Computed values

Zr at the Cu(111)/Ta-terminated rock-salt TaN(111) coincidence interface, one solute atom per 0.72 nm², matched at 13:9 surface cells, rotated by 13.9°, TaN strained by -2.3% and -2.3% by DFT-r2SCAN (remark: not checked against measurements; an idealized interface, with no sites tried inside the TaN; the partner has distorted) => segregation energy from a substitutional site in bulk Cu (negative if bound) (most stable site) -0.38 eV
In at the Σ9 (114)[1-10] symmetric tilt grain boundary in fcc Cu, substituting on the most compressed Cu site, one solute atom per 1.08 nm² by DFT-r2SCAN (remark: this method missed its lab check) => segregation energy from a substitutional site in bulk Cu (negative if bound) 0.06 eV
Mn at the coincidence interface of Cu(111) with two sheets of 2H-MoS2, one solute atom per 1.04 nm², matched at 19:12 surface cells, rotated by 6.6°, MoS2 strained by -0.2% and -0.2% by r2SCAN+rVV10 (remark: not checked against measurements; an idealized interface, with no sites tried inside the MoS2) => segregation energy from a substitutional site in bulk Cu (negative if bound) (most stable site) -0.05 eV
Pd at the Cu(111)/C-terminated 3C-SiC(-1-1-1) coincidence interface, one solute atom per 0.72 nm², matched at 13:9 surface cells, rotated by 13.9°, SiC strained by -1.4% and -1.4% by RPBE (remark: not checked against measurements; an idealized interface, with no sites tried inside the SiC) => segregation energy from a substitutional site in bulk Cu (negative if bound) (most stable site) -0.04 eV
Se at the coincidence interface of Cu(111) with bcc Ta(110), one solute atom per 0.78 nm², matched at 14:10 surface cells, rotated by 10.2°, Ta strained by 3.1% and -2.7% by RPBE (remark: not checked against measurements; an idealized interface, with no sites tried inside the Ta) => segregation energy from a substitutional site in bulk Cu (negative if bound) (most stable site) -0.86 eV
interfacial Ga in the Cu(111)/Si3N4(0001) coincidence interface (beta polymorph of Si3N4), substituting on the most compressed Cu site, one solute atom per 0.50 nm², matched at 9:1 surface cells, rotated by 0°, Si3N4 strained by -0.3% and -0.3% by DFT-r2SCAN (remark: not checked against measurements; an idealized interface, with no sites tried inside the Si3N4) => segregation energy from a substitutional site in bulk Cu (negative if bound) 0.03 eV
interfacial Ta at coincident Cu(111)/Ti(0001), substituting on the most open Cu site, one solute atom per 0.66 nm², matched at 4:3 surface cells, rotated by 30°, Ti strained by -0.6% and -0.6% by DFT-r2SCAN (remark: not checked against measurements; an idealized interface, with no sites tried inside the Ti) => segregation energy from a substitutional site in bulk Cu (negative if bound) -0.41 eV
interfacial Cl at coincident Cu(111)/W(110), substituting for Cu 1.2 Å from the interface plane, one solute atom per 1.11 nm², matched at 10:8 surface cells, rotated by 5.3°, W strained by -0.3% and -2.3% by DFT-r2SCAN (remark: not checked against measurements; an idealized interface, with no sites tried inside the W) => segregation energy from a substitutional site in bulk Cu (negative if bound) -0.20 eV